Computed values

r2SCAN+rVV10 shifted to the HSE06 gap run on GeSe4Sn3 (Pm, no. 6) finished: refractive index extrapolated to infinite wavelength = 3.77, high-frequency dielectric constant = 14.2, refractive index at 589 nm = 5.19, static electronic birefringence = 0.197, birefringence (λ = 589 nm) = 0.814, direct-transition absorption onset at α = 1 × 10⁴ cm⁻¹ = 1.46 eV